Simulation summary

With r²SCAN, we obtain for Nb2CrAg (space group P4/mmm) a N(E) within ~0.2 eV of E_F of 0.939 states/eV per atom and an avg. Fermi velocity v_F of 2.882 10⁵ m/s.
Calculations on WAlO4 (space group Cmmm) (+0.75% uniaxial strain along [010]) with LDA yield a N(E) within ~0.2 eV of E_F of 0.220 states/eV per atom.
With r2SCAN+SOC, we obtain for Ni2Pt (space group P-3m1) a N(E) within ~0.2 eV of E_F of 1.187 states/eV per atom, a maximum atom-resolved spin moment of 0.826 μ_B and a largest magnitude of the atomic orbital moment μ_L of 0.054 μ_B.
With MGGAC, we obtain for Hg2ZnTe3 (space group P-3m1) (remark: doubtful) a N(E) within ~0.2 eV of E_F of 0.480 states/eV per atom.
Calculations on ZnSnBi2 (space group P4/mmm) with LDA (remark: doubtful) yield a N(E) within ~0.2 eV of E_F of 0.535 states/eV per atom and an avg. Fermi velocity v_F of 9.041 10⁵ m/s.
With optPBE-vdW, we obtain for Ba2CaNbS6 (space group C2/m) (at 2 GPa) a N(E) within ~0.2 eV of E_F of 0.685 states/eV per atom.
Calculations on Cs2TaBr4I2 (space group I4/mmm) with PBEsol+SOC (remark: doubtful: a missing or small moment may come from starting with too little spin, or none) yield a N(E) within ~0.2 eV of E_F of 0.936 states/eV per atom.
With PBEsol, we obtain for ZnGe3C2 (space group P3m1) (remark: doubtful) a N(E) within ~0.2 eV of E_F of 0.341 states/eV per atom.
With PBEsol, we obtain for Ba2FeTaO6 (barium iron tantalate) (space group P4/mmm) (ε_biax = -0.8% in the (001) plane) (remark: not the ground state) a N(E) within ~0.2 eV of E_F of 0.232 states/eV per atom, a spin polarization near the Fermi level of -50.80 %, a maximum atom-resolved spin moment of 3.276 μ_B, a strain energy per atom of 1.964 meV atom⁻¹ and an average in-plane stress (tensile positive) of -2.766 GPa.
With LDA, we obtain for Sr2CuWO6 (strontium copper tungstate) (space group I4/m) a N(E) within ~0.2 eV of E_F of 0.308 states/eV per atom.
Calculations on BaLa2N2 (space group I4/mmm) (on the lattice of BaY2N2) with TPSS yield a N(E) within ~0.2 eV of E_F of 0.436 states/eV per atom.
With TM, we obtain for NbVSSe3 (space group P3m1) a N(E) within ~0.2 eV of E_F of 0.565 states/eV per atom, a spin polarization near the Fermi level of 5.56 % and a maximum atom-resolved spin moment of 0.929 μ_B.
Calculations on Co2Cu7 (space group P-31m) (at the lattice parameters of Co2Pt7) with r²SCAN yield a N(E) within ~0.2 eV of E_F of 0.576 states/eV per atom, a spin polarization near the Fermi level of -51.48 % and a maximum atom-resolved spin moment of 1.998 μ_B.
Calculations on L12 TiPd3 (space group Pm-3m) (under uniaxial strain of -3.6% in the [111] direction) with r²SCAN yield a N(E) within ~0.2 eV of E_F of 0.496 states/eV per atom, an avg. Fermi velocity v_F of 2.352 10⁵ m/s, a strain energy per atom of 19.28 meV atom⁻¹ and a uniaxial normal stress (compression negative) of -11.55 GPa.
Calculations on V8Cr (space group I4/mmm) with PBEsol yield a N(E) within ~0.2 eV of E_F of 1.580 states/eV per atom, a VRH shear modulus G of 36.80 GPa, a Hill-averaged Young's modulus of 104.2 GPa, a C11 of 317.8 GPa, a C12 of 151.2 GPa and a C13 of 145.5 GPa.
Calculations on Cu2V2Se3S3 (space group Pm) with PBEsol yield a N(E) within ~0.2 eV of E_F of 0.570 states/eV per atom.
Calculations on Sc4RhAu2Ga (space group R-3m) with WC yield a N(E) within ~0.2 eV of E_F of 0.666 states/eV per atom.
Calculations on TiCr5Ga2 (space group P-4m2) (ε = +3% along [100], all other strain components zero) with r²SCAN yield a N(E) within ~0.2 eV of E_F of 0.705 states/eV per atom, a strain energy per atom of 11.11 meV atom⁻¹ and a uniaxial normal stress (compression negative) of 9.751 GPa.
Calculations on AgCuAl (space group Imma) with WC yield a N(E) within ~0.2 eV of E_F of 0.217 states/eV per atom.
With r²SCAN, we obtain for UBiTe (space group P4/nmm) (+3% biaxial strain in the (001) plane, other dimensions held) a N(E) within ~0.2 eV of E_F of 0.872 states/eV per atom, a spin polarization near the Fermi level of 79.28 %, a maximum atom-resolved spin moment of 2.746 μ_B, a strain energy per atom of 25.62 meV atom⁻¹ and an average in-plane stress (tensile positive) of 4.044 GPa.
Calculations on TaNbAgCo3 (space group R3m) with LDA (remark: doubtful: the average over energy may be far from the value at the Fermi level itself, and can even change the other way) yield a N(E) within ~0.2 eV of E_F of 1.244 states/eV per atom.
Calculations on TiNi4Al5 (space group P4/mmm) (ε_biax = +2% in the (001) plane) with HSE06 yield a N(E) within ~0.2 eV of E_F of 0.287 states/eV per atom.
With WC, we obtain for Mg4Au3Pb (space group R-3m) a N(E) within ~0.2 eV of E_F of 0.326 states/eV per atom.
With HSE06, we obtain for Co3Cu2AgIn2 (space group R3m) a N(E) within ~0.2 eV of E_F of 0.271 states/eV per atom, a spin polarization near the Fermi level of -8.90 % and a maximum atom-resolved spin moment of 1.986 μ_B.
With LDA (VWN), we obtain for Ta3Cu5 (space group P4/mmm) (ε_biax = +2.4% in the (001) plane) a N(E) within ~0.2 eV of E_F of 0.957 states/eV per atom.
Calculations on Ta4RuAu (space group P4/mmm) with rMS-RPBEl yield a N(E) within ~0.2 eV of E_F of 0.975 states/eV per atom.
Calculations on RhCo7 (space group P-6m2) with PBEsol yield a N(E) within ~0.2 eV of E_F of 0.947 states/eV per atom, a spin polarization near the Fermi level of -41.61 % and a maximum atom-resolved spin moment of 1.751 μ_B.
With WC, we obtain for Hf2BiAs (space group R-3m) a N(E) within ~0.2 eV of E_F of 0.429 states/eV per atom and an avg. Fermi velocity v_F of 4.042 10⁵ m/s.
Calculations on Pt4Si (space group P4/nmm) with r²SCAN yield a N(E) within ~0.2 eV of E_F of 0.535 states/eV per atom.
Calculations on BaCu2P2 (space group I4/mmm) with LDA yield a N(E) within ~0.2 eV of E_F of 0.490 states/eV per atom.
Calculations on ZrTe2 (zirconium(IV) telluride) (space group P6_3mc) with LDA yield a N(E) within ~0.2 eV of E_F of 0.369 states/eV per atom.
With MS0, we obtain for Cu4In3Sn2Sb (space group P3m1) a N(E) within ~0.2 eV of E_F of 0.341 states/eV per atom.